Calculated properties

Formula  Space group  Case  Theory  Result
Nb3Ge5  #71  -  DFT (r2SCAN)  atomic volume 16.7 Å³ per atom
Ca4HfSi4O14·5H2O  P1  -  r2SCAN+rVV10  enthalpy of formation -2.43 eV per atom
C2S  #8  -  DFT (r2SCAN)  high-frequency dielectric constant ε∞ (r2SCAN) 3.00
Sr3O2(SO4)  #68  -  r2SCAN+rVV10  net magnetization 0.00 μ_B/atom
CaMo4Au2  #166  -  DFT (r2SCAN)  mass density 10.40 g cm⁻³; E_compound − E_competing phases 64 meV per atom; E_coh per atom 4.76 eV per atom; density of states at the Fermi level 0.50 per eV per atom
Li2Mn2GeTe5  #36  -  DFT (r2SCAN)  maximum on-site magnetic moment 4.33 μ_B; Js 0.00 T; energy by which FM order is favored over the best competing order -58.4 meV per magnetic atom
YNiZn4  #65  -  DFT (r2SCAN)  mass density 7.15 g cm⁻³; E_compound − E_competing phases 21 meV per atom; E_coh per atom 2.81 eV per atom; density of states at the Fermi level 0.48 per eV per atom
chromium sulfide chloride  #88  (101) surface  r2SCAN+rVV10  IP 6.46 eV